Computed values

Formula	Symmetry	System	Method	Vacuum work function [eV]
Sr8Pd23TaO32	#44	(010) facet	r2SCAN meta-GGA	3.5